Crystal	Symmetry	Method	Total magnetic moment per atom [μ_B/atom]
NiCo2Fe3	P4/mmm	DFT-r2SCAN	2.19